r2SCAN+rVV10 with HSE06 band edges predicts that I4/mcm Ir3Si(001) on Pa-3 SrN2O6(100) (remark: this method failed a lab check: a barrier's change between two metals on one substrate) has a Schottky barrier Φ_n of 1.42 eV and a Schottky barrier Φ_p of 4.36 eV.